First-principles data

* Yb (space group Fm-3m): r2SCAN meta-GGA formation energy 0.00 eV per atom
* Cu2 O4 Ti1 (space group P-1, no. 2): r2SCAN meta-GGA formation energy -1.76 eV per atom
* Ag1 Al1 Sr1 (space group Cmcm, no. 63): r2SCAN meta-GGA formation energy -0.25 eV per atom
* Gd1 O3 Ru1 (space group Cmcm, no. 63): r2SCAN meta-GGA formation energy -2.38 eV per atom
* Al1 Fe2 Ta1 (space group P3m1, no. 156): r2SCAN meta-GGA formation energy -0.23 eV per atom
* MnInAl2 (space group P4/nmm): r2SCAN meta-GGA formation energy -0.17 eV per atom
* Tl2MoO6 (space group C2/c): r2SCAN meta-GGA formation energy -1.36 eV per atom
* HoOBr (holmium oxybromide) (space group P4/nmm, no. 129): r2SCAN+rVV10 formation energy -3.32 eV per atom
* In1 P1 S2 Si1 (space group P21212, no. 18): r2SCAN+rVV10 formation energy -0.54 eV per atom
* S5 Si1 Sr2 Zn1 (space group Pbca, no. 61): r2SCAN+rVV10 formation energy -1.62 eV per atom
* Bi4 Ca4 Sn1 (space group Cmce, no. 64): r2SCAN meta-GGA formation energy -0.77 eV per atom
* BaSO4 (barium sulfate) (space group P6222, no. 180): r2SCAN meta-GGA formation energy -2.39 eV per atom; vs expt.: BaSO4 (Pnma): formation enthalpy = -1465 kJ/mol (298.15 K)
* In1 Pt4 Te7 (space group P-3m1, no. 164), spin-unpolarized: r2SCAN+rVV10 formation energy -0.45 eV per atom
* AgBSe2 (space group Pna21): r2SCAN+rVV10 formation energy -0.11 eV per atom
* Be2 Fe4 Si1 W1 (space group I4/mcm, no. 140): r2SCAN meta-GGA formation energy -0.03 eV per atom
* CoSn2O2F3 (space group P21/c): r2SCAN+U+rVV10 formation energy -2.05 eV per atom